formula	space group	method	remark	result
Ba<sub>2</sub>NiO<sub>5</sub>Zn	Pmc2<sub>1</sub>	r2SCAN+U	the crystal is unstable	energy to give off O2 0.95 eV per molecule
K<sub>2</sub>O<sub>9</sub>Os<sub>2</sub>	P-1	DFT (r2SCAN)	-	energy to give off O2 0.76 eV per molecule; mass that the first step gives off as O2 2.7 %